Computed values

crystal & symmetry & system & functional & remark & result \\
\hline
Hf2MgCaO6 & Imm2, #44 & - & evGW0@r²SCAN & - & theoretical smallest direct gap 6.037 eV \\
RuNa2ClBr5 & I4mm, #107 & - & PBEsol+SOC & - & density of states within about 0.2 eV of the Fermi level 0.515 states/eV per atom; largest spin moment on one atom 1.326 μB; largest orbital moment on one atom, in size 0.165 μB \\
TaNi6Ga & P4/mmm & - & DFT (PBEsol) & - & lowest optical phonon at the zone centre (negative if imaginary) 134.1 cm⁻¹ \\
ZnAg2SiS4 & I-42m, #121 & - & vdW-DF2 & - & lowest optical phonon at the zone centre (negative if imaginary) 42.31 cm⁻¹ \\
Si5C2Ge3 & R3m, #160 & at 6 GPa & r²SCAN+SOC & - & theoretical band gap 0.00 eV \\
HgMg3Te3Se & Pm & - & DFT (PBEsol) & doubtful & mean electronic relative permittivity 7.689; long-wavelength refractive index (mean over directions) 2.773 \\
Nb2CdMgS7 & C2, #5 & - & hybrid DFT (HSE06) & - & volume 25.5 Å³ per atom \\
Ru4Sr2Si2AsP & Amm2, #38 & -3% uniaxial strain along [010] & DFT (PBEsol) & - & density of states within about 0.2 eV of the Fermi level 0.478 states/eV per atom; uniaxial stress, positive in tension -7.880 GPa \\
Lu4S3O4 & Amm2, #38 & - & optB86b-vdW & - & theoretical band gap 1.96 eV \\
ZnPb3Se3Te & R3m, #160 & on the lattice of Pb3CdSe3Te & DFT (PBEsol) & doubtful: the cell's symmetry or starting geometry may have kept it from a lower structure; without LO-TO splitting & top optical phonon 141 cm⁻¹ \\
HgCd3S2Te2 & R3m, #160 & - & DFT (r2SCAN) & - & volume 30.2 Å³ per atom \\
NiP & Cmcm, #63 & on the lattice of MoP & hybrid DFT (HSE06) & - & density of states within about 0.2 eV of the Fermi level 0.314 states/eV per atom; mean Fermi velocity 7.367 10⁵ m/s \\